Simulation summary

rhombohedral O6RhSr3Y [R-3c] / r²SCAN / wavenumber of the highest-lying longitudinal polar phonon 600 cm-1
PdCrGeO6 [P42nm] / r²SCAN and PBEsol+U / wavenumber of the highest-lying longitudinal polar phonon 789 cm-1
Mg2HgZnS4 [I-42m] / r²SCAN / wavenumber of the highest-lying longitudinal polar phonon 398 cm-1
orthorhombic CdSb2 [Pna2_1] / r²SCAN and r²SCAN+rVV10 / wavenumber of the highest-lying longitudinal polar phonon 186 cm-1
tetragonal magnesium indium telluride (MgIn2Te4) [I-4] / r²SCAN and r²SCAN+rVV10 / wavenumber of the highest-lying longitudinal polar phonon 272 cm-1
Rb2PO3F [Pnma] / r²SCAN / wavenumber of the highest-lying longitudinal polar phonon 1218 cm-1
triclinic AgBiP2S6 [P-1] / r²SCAN and r²SCAN+rVV10 / wavenumber of the highest-lying longitudinal polar phonon 604 cm-1
monoclinic Br9CsHf2 [P2/c] / r²SCAN and r²SCAN+rVV10 / wavenumber of the highest-lying longitudinal polar phonon 251 cm-1
hexagonal MoSe8W3 [P-6m2] / r²SCAN and r²SCAN+rVV10 / wavenumber of the highest-lying longitudinal polar phonon 355 cm-1
tetragonal Cd2CuInS4 [I-42m] / r²SCAN / wavenumber of the highest-lying longitudinal polar phonon 322 cm-1
hexagonal CuGeNd3S7 [P6_3] / r²SCAN / wavenumber of the highest-lying longitudinal polar phonon 437 cm-1
orthorhombic GaMnO3 [Cmcm] / r²SCAN+U and HSE06 / wavenumber of the highest-lying longitudinal polar phonon 759 cm-1
tetragonal AlCu2InTe4 [I-4] / r²SCAN and r²SCAN+rVV10 / wavenumber of the highest-lying longitudinal polar phonon 313 cm-1
monoclinic B3Ca4HoO10 [Cm] / r²SCAN / wavenumber of the highest-lying longitudinal polar phonon 1367 cm-1
BaSiB2Se6 [P1] / r²SCAN / wavenumber of the highest-lying longitudinal polar phonon 630 cm-1
hexagonal CuS7SiY3 [P6_3] / r²SCAN / wavenumber of the highest-lying longitudinal polar phonon 573 cm-1
hexagonal CuDy3S7Si [P6_3] / r²SCAN / wavenumber of the highest-lying longitudinal polar phonon 574 cm-1
orthorhombic InMgSb [Pnma] / r²SCAN and r²SCAN+rVV10 / wavenumber of the highest-lying longitudinal polar phonon 240 cm-1
NiIn2SnO6 [R3] / r²SCAN+U and HSE06 / wavenumber of the highest-lying longitudinal polar phonon 656 cm-1
BaSe2O5 [P21/c] / r²SCAN / wavenumber of the highest-lying longitudinal polar phonon 875 cm-1
triclinic B6Ba3O16Si2 [P-1] / r²SCAN / wavenumber of the highest-lying longitudinal polar phonon 1448 cm-1
Na6MnS4 [P63mc] / r²SCAN and HSE06 / wavenumber of the highest-lying longitudinal polar phonon 338 cm-1
orthorhombic GaMg2N4Sb [Pmn2_1] / r²SCAN / wavenumber of the highest-lying longitudinal polar phonon 762 cm-1
rhombohedral Ge2SSe [R3m] / r²SCAN and r²SCAN+rVV10 / wavenumber of the highest-lying longitudinal polar phonon 355 cm-1
monoclinic Fe2K4O5 [P2_1/c] / r²SCAN+U and HSE06 / wavenumber of the highest-lying longitudinal polar phonon 715 cm-1
monoclinic CuC4ONH7Cl [C2/m] / r²SCAN and r²SCAN+rVV10 / wavenumber of the highest-lying longitudinal polar phonon 3145 cm-1
HgCd2Se3 [Cc] / r²SCAN and r²SCAN+rVV10 / wavenumber of the highest-lying longitudinal polar phonon 199 cm-1
cubic Rb3S3Sb [P2_13] / r²SCAN and r²SCAN+rVV10 / wavenumber of the highest-lying longitudinal polar phonon 343 cm-1
monoclinic Au2O16S4Y [C2/m] / r²SCAN and HSE06 / wavenumber of the highest-lying longitudinal polar phonon 1285 cm-1
monoclinic BaGa2O6Te [C2/c] / r²SCAN / wavenumber of the highest-lying longitudinal polar phonon 796 cm-1
MgScO(BO3) [Pmc21] / r²SCAN / wavenumber of the highest-lying longitudinal polar phonon 1424 cm-1
anhydrite (CaSO4) [Cmcm] / r²SCAN / wavenumber of the highest-lying longitudinal polar phonon 1240 cm-1